Simulation summary

Within DFT (r2SCAN), Kurrol's salt (NaPO3) in P21/c, no. 14 is found to have a P 3p electron count per atom (filled states) of 1.2, an occupied P 3p band centre relative to the VBM of -5.37 eV, an O 2p electron count per atom (filled states) of 5.0 and an occupied O 2p band centre relative to the VBM of -2.59 eV. Ag6ZnAl3 in P21/m, no. 11 was studied in DFT (r2SCAN), where its ρλ product along the least favorable axis equals 16.5 ×10⁻¹⁶ Ω m². Within r2SCAN+rVV10, CuAu-ordered GaSb0.5As0.5 in P-4m2, no. 115 is found to have a stiffness coefficient c11 of 124 GPa, a stiffness coefficient c12 of 21.9 GPa, a stiffness coefficient c13 of 45.1 GPa, a stiffness coefficient c33 of 102 GPa, a stiffness coefficient c44 of 50.1 GPa and a stiffness coefficient c66 of 28.3 GPa. Within r2SCAN+rVV10, RbGdZnSe3 in Cmcm is found to have a net spin moment of 0.00 μB per atom.